Simulation summary

Ca3PbH2 [Cmcm], holes
functional: r2SCAN+SOC
remark: The undoped crystal's own electrons and holes change the coefficient by 10 μV/K or more up to 10¹⁸ per cm³ at 300 K, up to 10¹⁹ at 600 K and up to 10²⁰ at 900 K, and the second set's often at heavier doping and lower temperature too. Those values, of which some even have their sign reversed, hang on the gap, and on giving electrons and holes the same relaxation time. r2SCAN usually makes a gap too narrow. HSE06 gives these bands a gap of 0.26 eV
highest power factor over relaxation time (300 K): 4.0 ×10¹⁰ W/(m K² s)
highest power factor over relaxation time (600 K): 10 ×10¹⁰ W/(m K² s)
highest power factor over relaxation time (900 K): 16 ×10¹⁰ W/(m K² s)